Simulation summary

At the r2SCAN+rVV10 level, a gain peak (mostly the Si-H stretch of SiH bonded to three Si; the higher in wavenumber of 2 such) in the infrared difference spectrum (after less before, reacting groups only, field normal to the surface, 20 cm-1 line width) of the step Si-H* + SiMe3(NMe2) → Si-SiMe3* + HNMe2 on H-terminated Si(111) (one H per surface Si atom) (1.2 nm² cell) (remark: the product may have lower forms) shows a harmonic vibrational frequency of 2178 cm-1.